First-principles data

With HSE, we obtain for the point defect Pb_Si in zircon-type O4SiZr (remark: this charge state isn't settled) a shortest Pb–O bond length, q = -2 of 2.17 Å and a distance of the Pb atom from the lattice site, charge -2 of 0.72 Å.

With HSE, we obtain for the point defect Pb_Ti in rutile O2Ti (#136) a shortest Pb–O bond length, q = 0 of 2.10 Å, a distance of the Pb atom from the lattice site, charge 0 of 0.00 Å, a shortest Pb–O bond length, q = -2 of 2.25 Å and a distance of the Pb atom from the lattice site, charge -2 of 0.00 Å.

Calculations on the point defect Pb_Ti in cubic O3SrTi (#221) with r²SCAN yield a shortest Pb–O bond length, q = 0 of 2.08 Å, a distance of the Pb atom from the lattice site, charge 0 of 0.00 Å, a shortest Pb–O bond length, q = -2 of 2.25 Å and a distance of the Pb atom from the lattice site, charge -2 of 0.26 Å.